Simulation summary

* thermal ALD of Ir on Ir(111) from Ir(C2H4)2Cp, then O2, doses: 10 Pa for 2 s then 100 Pa for 10 s, with 5 s purges: a mean-field microkinetic model on rev-vdW-DF2 (worse than guessing on published processes) (remark: this model missed its lab check; the model has no sink for the precursor's carbon, so any that stays limits growth; no growth of Ir, with solid C favoured; that may be false, as this functional puts deposition too far uphill) net growth per cycle (GPC) of Ir at 200 °C 0.017 atoms/nm²
* thermal ALD of IrSi on Si-terminated IrSi(011) (axes b < a < c) from Ir(CH2CHCH2)(CO)3, then SiH4, then H2, doses: 10 Pa for 2 s then 100 Pa for 10 s then 100 Pa for 10 s, with 5 s purges: a mean-field microkinetic model on optB88-vdW//rev-vdW-DF2 (worse than guessing on published processes) (remark: this model missed its lab check; growth from the precursor alone may be false; the model has no sink for the precursor's carbon, so any that stays limits growth; unlimited, CVD-like growth from an endless supply of gas, off the film's composition, with solid C favoured; the amount may depend on the film's assumed reach) net growth per cycle (GPC) of Ir at 300 °C 20 atoms/nm², net growth per cycle (GPC) of Si at 300 °C 34 atoms/nm²